Computed values

Q: What does MACE-MPA-0 (machine-learned potential) give for MgZnGa4O8 (F-43m)?
A: The formation energy from the elements is -2.11 eV per atom.

Q: What does r²SCAN+D3(BJ) give for Hf2Se3Te (P-3m1)?
A: The formation energy from the elements is -1.41 eV per atom.

Q: What does DFT-PBE give for lanthanum scandate (LaScO3) (P21/m) (remark: doubtful: it includes the strain energy of another functional's geometry)?
A: The formation energy from the elements is -3.46 eV per atom.

Task: estimate the rSCAN result for Al2AsSb (R3m) (remark: doubtful: it includes the strain energy of another functional's geometry).
Answer: formation energy from the elements -0.41 eV per atom